formula; space group; case; method; shear modulus [GPa]; Young's modulus [GPa]
YPtIn4; Cmcm; -; DFT (r2SCAN); 31.9; 85
Co3Pa3Sb4; I-43d, #220; -; r2SCAN+rVV10; 75; 192
Ni3Ta2Si; P63/mmc, #194; -; DFT-PBE; 113; 290
Al2IrNa; Fm-3m, #225; -; DFT (r2SCAN); 53; 140
Al3AsO6; P21/m, #11; -; r2SCAN+rVV10; 90; 222
InIrGd; P-62m, #189; -; DFT (r2SCAN); 37; 100
A15 OsMo3; -; -; DFT-PBE; 121; 318
Pd2In; Pnma; -; DFT (r2SCAN); 38; 106
CeNaCs2F6 elpasolite; -; -; DFT (r2SCAN); 18.5; 47
Tc3ReZrHf; R3m, #160; -; DFT (r2SCAN); 31; 89
valentinite (antimony sesquioxide); -; NM calculation; r2SCAN+rVV10; 29.9; 68.9
Re4Nb3TiC2; P4mm, #99; -; DFT (r2SCAN); 157; 398
FeBeB; P4/nmm; -; DFT (r2SCAN); 175; 414
ordered Sr0.5Ca0.5S; P4/mmm, #123; -; r2SCAN+rVV10; 39; 96
Bi2Pd3; P-6m2, #187; -; DFT (r2SCAN); 7; 20
ZnCuNd2; Pm-3m, #221; -; DFT (r2SCAN); 27; 70